First-principles data

Task: estimate the a mean-field microkinetic model on optB88-vdW//rev-vdW-DF2 (worse than guessing on published processes) result for thermal ALD cycle IrCl(CO)3/purge/O2/purge/H2/purge for Ir growth on Ir(111) (doses: 10 Pa for 2 s then 100 Pa for 10 s then 100 Pa for 10 s, with 5 s purges) (remark: this model missed its lab check; the model has no sink for the precursor's carbon, so any that stays limits growth; no sign that the precursor is stable).
Answer: upper bound of the ALD temperature window, 50–400 °C scan 250 °C

Q: What does a mean-field microkinetic model on optB88-vdW//rev-vdW-DF2 (worse than guessing on published processes) give for thermal ALD of ruthenium by successive exposures of Ru(0001) to Ru(acac)2(CO)2, O2 and NH3 (doses: 10 Pa for 2 s then 100 Pa for 10 s then 100 Pa for 10 s, with 5 s purges, acac: acetylacetonate) (remark: this model missed its lab check; the model has no sink for the precursor's carbon, so any that stays limits growth; no sign that the precursor is stable)?
A: The upper bound of the ALD temperature window, 50–400 °C scan is 400 °C.

Task: estimate the a mean-field microkinetic model on r2SCAN+rVV10//rev-vdW-DF2 (worse than guessing on published processes) result for thermal ALD of Rh on Rh(111) using CpRh(butadiene) followed by N2O (doses: 10 Pa for 2 s then 100 Pa for 10 s, with 5 s purges) (remark: this model missed its lab check; the precursor already loosens a ligand as it lands; the model has no sink for the precursor's carbon, so any that stays limits growth; no sign that the precursor is stable; the slab's lower magnetic state isn't used).
Answer: upper bound of the ALD temperature window, 50–400 °C scan 400 °C

Q: What does a mean-field microkinetic model on rev-vdW-DF2 (worse than guessing on published processes) give for Mo thermal ALD on Mo(110) with Mo(CH2CHCH2)4 as the precursor and H2O2 as the co-reactant (doses: 10 Pa for 2 s then 100 Pa for 10 s, with 5 s purges) (remark: this model missed its lab check; the precursor already loosens a ligand as it lands; the model has no sink for the precursor's carbon, so any that stays limits growth; no sign that the precursor is stable; saturation is unsure, as dense layers rebuild the surface; rests on which adsorbates are assumed to crowd each other; the precursor may go on decomposing, so the real window may end far lower; the film may be impure)?
A: The upper bound of the ALD temperature window, 50–400 °C scan is 400 °C.